First-principles data

## Hf2ZnC [R-3m]
LDA results
remark: doubtful: it includes the strain energy of another functional's geometry
formation energy per atom: -0.60 eV/atom

## LaYS2 [R-3m]
r2SCAN+SOC results
remark: doubtful: it includes the strain energy of another functional's geometry
formation energy per atom: -2.39 eV/atom